First-principles data

formula, symmetry, system, theory, remark, result
rhombohedral Y₂CoNiO₆, R3̄, "Zn atom occupying a Ni lattice site, sublattice concentration 1/4", r2SCAN, -, net spin magnetization integrated over the cell 10 μ_B; max. atomic spin moment ms 1.509 μ_B
MgZr2N3, Pnma, "(001) surface, 9.5 Å film", r2SCAN, -, average nearest-neighbor distance 2.127 Å; film thickness measured between the outermost atomic centers 7.878 Å; shortest interatomic distance 2.083 Å
orthorhombic Y₂S₂Se, Immm, "As atom occupying a S lattice site, sublattice concentration 1/14", PBEsol, -, net spin magnetization integrated over the cell 1 μ_B; max. atomic spin moment ms 0.432 μ_B
Sc₄PdZnGa₂, -, "film with its surfaces parallel to the (112̄0) planes, t_film ≈ 9 Å, surface ∥ parent {110}_cubic, outermost Ga → Al", r2SCAN, -, work function φ 3.64 eV
orthorhombic Zr₄Pt₂Pd₂AlGa₃, Imm2, -, HSE06, doubtful: it includes the strain energy of another functional's geometry, formation enthalpy -0.96 eV per atom
orthorhombic TiNi₂CuAl₂, Amm2, "(010) slab, thickness t = 6.3 Å", r2SCAN, -, DOS near EF (about ±0.2 eV) 0.659 states/eV per atom
monoclinic Ga₂Te₄Se, C2/m, -, r2SCAN+D3(BJ), -, calculated Eg 0.59 eV
BaAuGa2, Cmcm, -, PBEsol, -, V/N 23.9 A^3/atom
Y5RhAu4, P4/mmm, "neutral Y vacancy (site 2 of 3), 40-atom cell, from the pure elements", r2SCAN, doubtful, formation energy E_f 2.39 eV
tetragonal Zr₂PdPtIn₄, P4/mmm, -, r2SCAN, -, V/N 19.7 A^3/atom
hexagonal KTl, P6₃/mmc, -, r2SCAN, -, V/N 39.0 A^3/atom
TlAlPo2, I4/mcm, "(101) surface, 10.7 Å film", mTASK, -, ionization energy 4.69 eV